Simulation summary

1. ordered PtIn0.5Al0.5 in P63/mmc: DFT (r2SCAN) real relative permittivity (n² − k²) at 633 nm 0.79, imaginary part of the dielectric function at 633 nm 20
2. Bi3Zr5S in P63/mcm: DFT (r2SCAN) real relative permittivity (n² − k²) at 633 nm -2.9, imaginary part of the dielectric function at 633 nm 18